Crystal & Symmetry & Case & Theory & Result \\
\hline
Ba16AsP7O24N8 & Cm & - & r2SCANh & mean atomic volume 16.1 Å^3/atom \\
Ni$_2$LaSi & No. 63 & - & r2SCAN meta-GGA & formation enthalpy -0.62 eV/atom \\
Zn$_5$Sr & No. 62 & - & r2SCAN meta-GGA & formation enthalpy -0.26 eV/atom \\
V$_3$MgO$_9$ & No. 15 & - & r2SCAN meta-GGA & volume increase of the Li-filled structure relative to the unfilled host 0.0 %; mean lithium intercalation potential 5.26 V; average binding energy of interstitial Li 5.26 eV; number of Li atoms inserted per formula unit 0.5; ΔE vs. competing phases (Li-filled host) 79 meV/atom \\
Au$_5$Cu$_9$ (0001) & No. 166 & - & r2SCAN meta-GGA & surface energy γ 0.96 J/m^2 \\
Au2TiAl & Fm-3m & - & r2SCAN meta-GGA & mean atomic volume 16.5 Å^3/atom \\
CdZn3Te4 & P-43m & interstitial F & the study of a defect in DD-RSH-CAM (with r2SCAN+rVV10's lattice and size correction) & donor level below the CBM (DD-RSH-CAM) 2.14 eV; DD-RSH-CAM acceptor ionisation energy of the defect, measured from the valence band edge 0.35 eV; depth of the deepest CTL from the closest band edge (DD-RSH-CAM functional) 0.35 eV \\
ZrSc$_3$N$_3$ & No. 217 & $\mathrm{F_{i}}$ center & revTPSS & binding energy (BE) of one additional F atom 4.57 eV; relaxation volume Ω$_{rel}$ of an interstitial fluorine atom 0.9 Å3; M$_{tot}$(host cell + one F atom) − M$_{tot}$(host cell) 0.00 μB \\
AlGa$_3$P$_4$ (110) & No. 215 & - & r2SCAN+rVV10 & surface energy γ 1.09 J/m^2 \\
Zn$_9$Au$_2$Sr (321) & No. 141 & - & r2SCAN meta-GGA & surface energy γ 1.08 J/m^2 \\
Sc$_{15}$LuSr$_{16}$O$_{40}$ & No. 8 & - & HSE06 hybrid DFT & calculated minimum vertical gap between the valence and conduction bands 5.44 eV; bandgap calculated with spin–orbit coupling (SOC) 5.33 eV \\
Cs$_5$P$_2$I & No. 140 & - & G0W0 with spin-orbit coupling & calculated VBM–CBM gap 1.06 eV \\